{"formula": "bare (110)-oriented tungsten surface", "case": "surface W atom (bonded to 10 W, and to Cl of the adsorbate; level with the adsorbate-free surface's top heavy atom; one of 2 alike) beside reacted SiH3Cl (split into SiH3 (on W) and Cl (on W)), 0.88 nm⁻² coverage", "xc": "r2SCAN+rVV10", "remark": "other products may be lower", "shortest bond length W-W [Å]": 2.68, "longest bond length W-W [Å]": 3.19, "bond length W-Cl (to the adsorbate) [Å]": 2.49}